Computed values

r²SCAN predicts that KRu4O8 in I4/m has a largest atomic magnetic moment of 0.80 μ_B, a J_s of 0.00 T, an abs((N_↑ − N_↓)/(N_↑ + N_↓)) at E_F of 0.0 % and a ferromagnetic stabilization energy relative to the lowest competing magnetic order of -65 meV per magnetic atom. r²SCAN gives Eu2C6HS in #160 a largest atomic magnetic moment of 6.73 μ_B, a J_s of 1.21 T, an abs((N_↑ − N_↓)/(N_↑ + N_↓)) at E_F of 37 % and a ferromagnetic stabilization energy relative to the lowest competing magnetic order of 8 meV per magnetic atom. r²SCAN predicts that Fe5Zn2P in I4/mcm has a largest atomic magnetic moment of 2.76 μ_B, a J_s of 1.55 T, an abs((N_↑ − N_↓)/(N_↑ + N_↓)) at E_F of 26 % and a ferromagnetic stabilization energy relative to the lowest competing magnetic order of 55 meV per magnetic atom. r2SCAN+U+rVV10 predicts that MnTi2I6 in P-31m has a largest atomic magnetic moment of 4.62 μ_B, a J_s of 0.00 T and a ferromagnetic stabilization energy relative to the lowest competing magnetic order of -6 meV per magnetic atom.